DFT results

Task: estimate the r2SCAN meta-GGA result for Ni3Pt3Al2 (space group Pmmm).
Answer: field gradient's asymmetry (Al) 0.17

Task: estimate the DD-RSH-CAM result for the V_S defect in Cu2CdSiSe3S (space group No. 8) (remark: further charges may be stable).
Answer: transition level above valence band (+2/0) 0.50 eV, transition level below conduction band (+2/0) 1.68 eV, transition level above valence band (0/-2) 2.07 eV and transition level below conduction band (0/-2) 0.12 eV

Task: estimate the r2SCAN with HSE06 band edges result for the Zr_Hf defect in HfZrO4 (space group No. 65) (under the most favorable growth conditions for the defect).
Answer: formation energy with Fermi level at valence band top (charge 0) 0.06 eV and formation energy with Fermi level at valence band top (charge -2) 11.25 eV

Q: What does HSE06 with spin–orbit coupling give for p-type carriers in BaSr3Si2 (space group No. 26)?
A: The highest power factor over relaxation time (with a coefficient of at least 100 microvolt per K, 600 K) is 13 ×10¹⁰ W/(m K² s).

Q: What does r2SCAN meta-GGA give for PtAg6Au (space group No. 123)?
A: The field gradient Vzz (Au) is -0.93 ×10²¹ V/m², the field gradient's asymmetry (Au) is 0.00, the quadrupole coupling size (Au) is 12.3 MHz and the highest NQR line (Au) is 6.17 MHz.

Task: estimate the r2SCAN+rVV10 result for the 197Au Mössbauer parameters of AuScTe2 (space group No. 113).
Answer: quadrupole splitting (Au) 0.71 mm/s, field gradient Vzz (Au) 6.72 ×10²¹ V/m² and field gradient's asymmetry (Au) 0.00

Task: estimate the r2SCAN with spin–orbit coupling result for Ta2CrCo3 (space group No. 166).
Answer: magnetic anisotropy constant -4.68 MJ/m³ and magnetic anisotropy energy -0.57 meV per magnetic atom

Task: estimate the r2SCAN meta-GGA result for Ba8IrPt2Ag (space group P2/m).
Answer: field gradient Vzz (Ir) -2.00 ×10²¹ V/m², field gradient's asymmetry (Ir) 0.67, quadrupole coupling size (Ir) 39.5 MHz, highest NQR line (Ir) 21.2 MHz, field gradient Vzz (Pt) -5.66 ×10²¹ V/m² and field gradient's asymmetry (Pt) 0.95

Q: What does r2SCAN+rVV10 give for the 197Au Mössbauer parameters of Rb2AuF (space group No. 62)?
A: The quadrupole splitting (Au) is -0.26 mm/s, the field gradient Vzz (Au) is -2.46 ×10²¹ V/m² and the field gradient's asymmetry (Au) is 0.21.

Q: What does r2SCAN with spin–orbit coupling give for MnAu2Zn5 (space group No. 139)?
A: The orbital moments (spins along c, Mn) is 0.018 μB, the orbital moments (spins along a, Mn) is 0.009 μB and the orbital moments (spins along a, Au) is 0.009 μB.

Task: estimate the r2SCAN with spin–orbit coupling result for FePd4Ag2 (space group No. 166).
Answer: magnetic anisotropy constant -0.020 MJ/m³ and magnetic anisotropy energy -0.013 meV per magnetic atom

Task: estimate the r2SCAN meta-GGA result for Fe4S5 (space group No. 85).
Answer: mean spins with what they induce (Fe) 3.57 μB

Q: What does r2SCAN meta-GGA give for Mg4P6ON12 (space group No. 217) (300 K)?
A: The median speed (heat carriers) is 4.9 km/s.

Q: What does HSE06 with spin–orbit coupling give for conduction-band electrons in Ba6Nb2O11 (space group No. 1)?
A: The Seebeck coefficient at 300 K (doping 1e+18 per cm³) is -624 μV/K, the Seebeck coefficient at 300 K (doping 1e+19 per cm³) is -426 μV/K, the Seebeck coefficient at 300 K (doping 1e+20 per cm³) is -234 μV/K and the Seebeck coefficient at 300 K (doping 1e+21 per cm³) is -83 μV/K.

Q: What does r2SCAN meta-GGA give for the 193Ir Mössbauer spectrum of Mg8Ir2Cu (space group C2/m)?
A: The quadrupole splitting (Ir) is -1.51 mm/s, the field gradient Vzz (Ir) is -9.43 ×10²¹ V/m² and the field gradient's asymmetry (Ir) is 0.47.

Task: estimate the r2SCAN with spin–orbit coupling result for VMn4Co10Ge5 (space group No. 166).
Answer: magnetic anisotropy constant -0.084 MJ/m³ and magnetic anisotropy energy -0.0086 meV per magnetic atom